DFT results

r2SCAN run on Au3In2Ag in C2/m, at 2 GPa finished: lattice constant a = 9.379 Å, lattice constant b = 5.154 Å, lattice constant c = 5.664 Å, density = 13.39 g/cm³, mean distance to the nearest neighbour = 2.775 Å, shortest distance from Au to its first shell of neighbours = 2.751 Å